First-principles data

crystal	case	theory	shortest Ni-C distance, centre to ligand [Å]	longest Ni-C bond length, centre to ligand [Å]	partial charge on the central Ni from IAO population analysis [e]	q(Ni) of the central atom from Bader analysis [e]
gaseous Ni(vtms)(CO)3	vtms: vinyltrimethylsilane	PBE0-D3(BJ)	1.781	2.147	0.70	0.48